Simulation summary

1. L12 Pt₃In, As-for-In substitution, 1 of 8 replaced: SOGGA11 substitution energy 1.16 eV
2. ordered In₀.₅Ga₀.₅P₀.₅As₀.₅ (space group P4̄m2), Se-for-P substitution (next to 4 In), 1 of 8 replaced: DFT (r2SCAN) calculated maximum gap around the Fermi energy 0.706 eV, calculated E_LUMO − E_HOMO 0.000 eV
3. SrRh₂As₂ (space group P2₁/c), (001)-oriented surface, film thickness 4.2 Å: DFT (r2SCAN) surface energy 0.96 J/m^2
4. SrTiNiAs2 (space group I-4m2): SevenNet-0 (machine-learned potential) modulus of rigidity (Hill average) 15.18 GPa, polycrystalline Young's modulus (Hill) 41.79 GPa, elastic tensor component C11 83.97 GPa, elastic tensor component C12 56.99 GPa, elastic tensor component C13 43.66 GPa, elastic tensor component C33 63.23 GPa
5. Ag₄SnSe₅ (space group I4/m), (001)-oriented surface, film thickness 10.9 Å: hybrid DFT (HSE06) calculated band gap 0.00 eV
6. Ti₅MnIr₆ (space group Immm): PBEsol+DMFT maximum PM-phase persistent d-shell moment 2.143 Bohr magnetons, maximum instantaneous local moment of a d shell 2.791 Bohr magnetons
7. TiWMo₂Si₈ (space group P4/mmm), Fe-for-Mo substitution, 1 of 8 replaced: DFT (r2SCAN) a-axis lattice constant 3.191 angstrom, unit-cell parameter c 15.79 angstrom, ⟨d⟩ from the doped site to its 10 NNs 2.592 angstrom, volume change per atom -0.866 %
8. BeZn₇Te₈ (space group Amm2), Sb-for-Te substitution (site 3 of 4), doped with 12.5% antimony: DFT-PBEsol calculated maximum gap around the Fermi energy 1.157 eV, calculated E_LUMO − E_HOMO 0.000 eV